{"formula": "10^20.29 cm⁻³ Ga-doped Ge after growth at 850 °C in 10^−1.5 bar of hydrogen followed by an anneal at 650 °C", "xc": "Our DFT code (r2SCAN)", "remark": "an upper limit", "log10 of the compensating charge per cm³": 12}
{"formula": "CuI:Li ([Li] = 10^15 cm⁻³, growth temperature 200 °C, anion share 0.8)", "xc": "HSE (33% exact exchange) defect energies in mass action", "remark": "an upper limit", "log10 of the compensating charge per cm³": 12}
{"formula": "ZnTe:As ([As] = 10^19.25 cm⁻³, growth temperature 700 °C, anion share 0.5)", "xc": "Our DFT code (r2SCAN)", "remark": "an upper limit", "log10 of the compensating charge per cm³": 12}
{"formula": "calcium-doped Cu2O with a dopant concentration of 10^15 cm⁻³, annealed at 700 °C after growth at 840 °C, an anion share of 1 and a hydrogen partial pressure of 10^0 bar", "xc": "HSE06 defect energies in mass-action equilibrium", "remark": "hydrogen from H2 or its compound with the anion, whichever gives it the lower chemical potential", "log10 of the compensating charge per cm³": 13.89}
{"formula": "GaAs with 30% GaP, doped with 10^16.6 cm⁻³ Be, grown at 720 °C with anion share 0.4", "xc": "VASP (PBEsol)", "remark": "an upper limit", "log10 of the compensating charge per cm³": 12}
{"formula": "SiGe:Ga (28% Ge, N_Ga = 10^19.5 cm⁻³, T_growth = 700 °C)", "xc": "Our DFT code (r2SCAN)", "remark": "an upper limit", "log10 of the compensating charge per cm³": 12}
{"formula": "phosphorus-doped GaSe with a dopant concentration of 10^20.5 cm⁻³, annealed at 500 °C after growth at 500 °C, an anion share of 1 and a hydrogen partial pressure of 10^0 bar", "xc": "Our DFT code (r2SCAN)", "remark": "an upper limit", "log10 of the compensating charge per cm³": 12}
{"formula": "GeSi:Ga (50% Si, N_Ga = 10^19.5 cm⁻³, T_growth = 900 °C)", "xc": "Our DFT code (r2SCAN)", "remark": "an upper limit", "log10 of the compensating charge per cm³": 12}